Simulation summary

Task: estimate the GGA-PBEsol result for RbCdInF$_{6}$ (#149) (remark: doubtful: two programs disagree under PBEsol).
Answer: hole mass (harmonic mean over directions) 7.035 m_e